First-principles data

Compound, Space group, Case, Method, E_strain [meV atom⁻¹], Uniaxial tensile stress (negative in compression) [GPa]
MnFe2Co4Ni5, Pmmm, +3.6% uniaxial strain along [001], MEAM (force field), 7.571, 6.117